Computed values

elementary step NH₂N* + * → NHN* + H* on Mo(110) / harmonic transition-state theory on r2SCAN+rVV10//rev-vdW-DF2 (remark: the same calculation in rev-vdW-DF2 missed its lab check on barriers) / log10 of the forward rate coefficient in s⁻¹ at 200 °C 3.2 / log10 of the forward rate coefficient in s⁻¹ at 300 °C 5.0 / log10 of the forward rate coefficient in s⁻¹ at 400 °C 6.3 / 300 °C reverse rate constant per site at unit coverages, log10(k/s⁻¹) -2.7
splitting of adsorbed RuF into ruthenium and fluorine adatoms on the (0001) face of ruthenium already covered with 15.7 silicon atoms per square nanometer, 1.02 nm² of surface per periodic cell / harmonic transition-state theory on r2SCAN+rVV10//rev-vdW-DF2 (remark: the same calculation in rev-vdW-DF2 missed its lab check on clean surfaces' barriers; the barrier may be too high, as the path starts above the reactants' lowest state; the saddle has no imaginary mode on a rigid slab; the layer is metastable; an earlier saddle may be higher) / log10 of the forward rate coefficient in s⁻¹ at 200 °C 6.7 / log10 of the forward rate coefficient in s⁻¹ at 300 °C 7.7 / log10 of the forward rate coefficient in s⁻¹ at 400 °C 8.3 / 300 °C reverse rate constant per site at unit coverages, log10(k/s⁻¹) 6.0